DFT results

With LDA, we obtain for NpAl3 (space group #221) (remark: not the ground state; without LO-TO splitting) a highest-frequency Γ mode without LO–TO splitting of 287 cm-1.
Calculations on Cs2LiRhF6 (space group Fm-3m) with SG4 yield an average electron effective mass of 2.53 m_0.
With DSH, we obtain for HMnOI (space group #26) (ε_biax = -3% in the (010) plane) a theoretical band gap of 2.53 eV.
Calculations on Mo8Pd (space group #139) with r²SCAN yield a formation energy of 0.12 eV atom⁻¹.
Calculations on Rb2Cd2AsBi (space group #99) with r²SCAN yield a bulk modulus K of 23 GPa.
Calculations on Al2PSb (space group #122) with HSE yield a theoretical E_g^dir of 1.806 eV and a hole effective mass (harmonic mean over directions) of 0.334 m_0.
With PET-OMat-S+D3(BJ) (machine-learned potential), we obtain for C2F6Se (space group #11) a volume per atom of 15.6 A^3/atom.
With MACE-MPA-0 (machine-learned potential), we obtain for In4Al2NP5 (space group Pm) a lowest zone-center optical phonon frequency (negative if imaginary) of 55.69 cm-1.
Calculations on SrEuAg2Cu2Ge4 (space group #21) with GGA-PBEsol yield a near-Fermi-level density of states (DOS, window half-width ≈ 0.2 eV) of 0.698 states/eV per atom, a spin polarization around the Fermi energy of 58.14 % and a largest on-site spin moment of 6.721 Bohr magnetons.
With GGA-PBEsol, we obtain for TiCo5 (space group #216) (ε_biax = +0.75% in the (001) plane) a magnetic moment per atom of 1.06 μB per atom.
Calculations on Cs2ZnCl3F2 (space group #38) with GGA-PBEsol yield a volume per atom of 26.1 A^3/atom.
With HSE, we obtain for Si2Se3 (space group #162) (at the lattice parameters of Si2Te3) a theoretical band gap of 0.00 eV.
With GGA-PBEsol, we obtain for AuAg (space group P21/m) (on the lattice of AuIn) a near-Fermi-level density of states (DOS, window half-width ≈ 0.2 eV) of 0.303 states/eV per atom.
Calculations on CaCdMn8As4 (space group #10) with HSE yield a magnetic moment per atom of 2.40 μB per atom.
Calculations on ZnHgS2 (space group #156) (external pressure of 2 GPa) with r²SCAN yield a cell length a of 3.924 Å, a c-axis lattice parameter of 6.598 Å, a ρ of 6.229 g/cm³, a mean NN distance of 2.366 Å and a mean distance between the zinc site and the 4 closest atoms of 2.352 Å.
With PET-OMAD-S+D3(BJ) (machine-learned potential), we obtain for YAuO2 (space group P63/mmc) (-1.5% uniaxial strain along [11-20]) a volume per atom of 15.7 A^3/atom.
Calculations on MgSc2O (space group #166) with GGA-PBEsol yield a volume per atom of 16.9 A^3/atom.
With GGA-PBEsol, we obtain for Mg2Pb5S5Se2 (space group #8) (at the lattice parameters of Mg2Cd5S5Se2) a median photon energy of the optical transitions of 3.058 eV.
With SevenNet-l3i5 (machine-learned potential), we obtain for NbW3Co8 (space group #115) a formation energy of -0.15 eV atom⁻¹.
With r²SCAN, we obtain for AgCuAuI2Br2 (space group #5) a near-Fermi-level density of states (DOS, window half-width ≈ 0.4 eV) of 0.820 states/eV per atom.
With RPA@r2SCAN, we obtain for V2WRe2 (space group #166) a formation energy of -0.23 eV atom⁻¹.
Calculations on TiNiAl4 (space group P-1) with r²SCAN yield a theoretical band gap of 0.00 eV.
With HSE, we obtain for CdHg3S4 (space group Pc) a formation energy of -0.35 eV atom⁻¹.
With LDA, we obtain for ZrAu2Al (space group #225) a near-Fermi-level density of states (DOS, window half-width ≈ 0.2 eV) of 0.350 states/eV per atom.